DFT results

## Pb3O2Br2 [#62]
an optimally tuned hybrid (PBE-based) results
tuned share of exact exchange at short range: 40.4 %
spread of the Wannier function that it's tuned on: 2.30 Å²

## ThTeSe2 [#11]
an optimally tuned hybrid (PBE-based) results
tuned share of exact exchange at short range: 32.4 %
spread of the Wannier function that it's tuned on: 3.24 Å²

## CuAu-type In0.5Ga0.5P
an optimally tuned hybrid (PBE-based) results
tuned share of exact exchange at short range: 21.9 %
spread of the Wannier function that it's tuned on: 3.51 Å²

## Zn3HfTi2N6 [#157]
an optimally tuned hybrid (PBE-based) results
tuned share of exact exchange at short range: 15.2 %
spread of the Wannier function that it's tuned on: 1.77 Å²